Q: What does r²SCAN+rVV10 give for a Cl atom (in ClH2Si; bonded to Si) of the adsorbed product of the step O-H* + SiH2Cl2 → O-SiH2Cl* + HCl on hydroxylated wurtzite ZnO(10-10), with 3.0 terminal OH, 3.0 bridging OH and 3.0 H2O per nm² (coverage 0.75 per nm²) (remark: the product may have lower forms)?
A: The bond distance R(Cl–Si) is 2.08 Å and the height z (z = 0 at the top heavy atom of the adsorbate-free surface) is 1.3 Å.